Crystal & Symmetry & Functional & Remark & Magnetic moment [μ_B/atom] \\
\hline
Cu$_9$Mg$_8$Fe$_3$Sb$_4$O$_{27}$ & Cm, no. 8 & r²SCAN+U & the magnetic order is undecided & 0.10 \\